First-principles data

Formula & Symmetry & Theory & Volumetric mass density [g cm⁻³] & E_hull (compound itself excluded from the hull) [meV per atom] & Cohesive energy [eV/atom] & Density of states at the Fermi level [per eV per atom] \\
\hline
tetragonal CaAu8Al4 & No. 139 & r2SCAN & 12.44 & 15 & 3.85 & 0.29 \\